Computed values

Q: What does r2SCAN+rVV10 give for BaIrGa (#129)?
A: The quadrupole coupling size (Ir) is 526 MHz and the highest NQR line (Ir) is 263 MHz.

Task: estimate the r²SCAN result for BaAu2ZnSn (#119).
Answer: quadrupole coupling size (Au) 265 MHz and highest NQR line (Au) 133 MHz

Task: estimate the r²SCAN result for La2AuAl3 (#194).
Answer: quadrupole coupling size (Au) 2.10 MHz and highest NQR line (Au) 1.05 MHz

Q: What does r²SCAN give for Sr4InP (#123)?
A: The quadrupole coupling size (In) is 142 MHz, the highest NQR line (In) is 23.6 MHz, the field gradient Vzz (P) is -0.62 ×10²¹ V/m² and the field gradient's asymmetry (P) is 0.00.

Task: estimate the r²SCAN result for SrPdPt2Ga4 (R-3m).
Answer: quadrupole coupling size (Pd) 4.67 MHz, highest NQR line (Pd) 1.40 MHz, field gradient Vzz (Pt) 3.43 ×10²¹ V/m² and field gradient's asymmetry (Pt) 0.00

Task: estimate the r2SCAN+rVV10 result for BiAuS2 (#13).
Answer: quadrupole coupling size (Au) 649 MHz and highest NQR line (Au) 326 MHz

Task: estimate the r2SCAN+rVV10 result for C8H16Cl2CuHg2N8 (#2).
Answer: quadrupole coupling size (Hg) 778 MHz and highest NQR line (Hg) 391 MHz

Task: estimate the r²SCAN result for Ni3AuP8 (#148).
Answer: quadrupole coupling size (Au) 11.8 MHz and highest NQR line (Au) 5.90 MHz

Task: estimate the r2SCAN+rVV10 result for LiAuIn2Te4 (#121).
Answer: quadrupole coupling size (Au) 33.2 MHz and highest NQR line (Au) 16.6 MHz

Q: What does r²SCAN give for LaAuSi3 (#10)?
A: The quadrupole coupling size (Au) is 195 MHz and the highest NQR line (Au) is 98.0 MHz.

Task: estimate the r²SCAN result for LiPdIrF6 (#163).
Answer: quadrupole coupling size (Ir) 99.8 MHz and highest NQR line (Ir) 49.9 MHz

Task: estimate the r2SCAN+rVV10 result for BaAu2SnTe4 (#23).
Answer: quadrupole coupling size (Au) 491 MHz and highest NQR line (Au) 247 MHz

Task: estimate the r²SCAN result for LaAuIn2 (I4/mmm).
Answer: quadrupole coupling size (Au) 38.1 MHz and highest NQR line (Au) 19.1 MHz

Q: What does r²SCAN give for Nb2OsB2 (P4/mnc)?
A: The quadrupole coupling size (Os) is 76.8 MHz, the highest NQR line (Os) is 38.4 MHz and the field gradient's asymmetry (B) is 0.14.

Q: What does r²SCAN give for TiIrAl (#194)?
A: The quadrupole coupling size (Ir) is 484 MHz and the highest NQR line (Ir) is 242 MHz.

Q: What does r²SCAN give for SrAuAl4 (#63)?
A: The quadrupole coupling size (Au) is 49.5 MHz and the highest NQR line (Au) is 26.3 MHz.